Calculated properties

compound; symmetry; functional; result
tetragonal ErRu2Ge2; I4/mmm; r²SCAN; "4p-projected electron count per Ge site in the occupied bands 2.8; E_F-referenced center of mass of the occupied Ge 4p partial DOS -3.63 eV"
monoclinic TlTm(SO4)2; C2/m; r²SCAN; "6s-projected electron count per Tl site in the occupied bands 2.0; thallium 6s band centre (filled states only, valence band top at zero) -1.70 eV; 6p-projected electron count per Tl site in the occupied bands 0.4; thallium 6p band centre (filled states only, valence band top at zero) -3.19 eV; 5d-projected electron count per Tm site in the occupied bands 1.2; thulium 5d band centre (filled states only, valence band top at zero) -4.23 eV"
orthorhombic La2Al3Si; Pmm2; r²SCAN; "5d-projected electron count per La site in the occupied bands 2.2; E_F-referenced center of mass of the occupied La 5d partial DOS -1.73 eV; 4f-projected electron count per La site in the occupied bands 0.1; E_F-referenced center of mass of the occupied La 4f partial DOS -1.65 eV; 3p-projected electron count per Al site in the occupied bands 2.2; E_F-referenced center of mass of the occupied Al 3p partial DOS -2.37 eV"
cubic Na2Mg2F7; Fd-3m; r²SCAN; "2p-projected electron count per F site in the occupied bands 5.7; E_F-referenced center of mass of the occupied F 2p partial DOS -1.16 eV"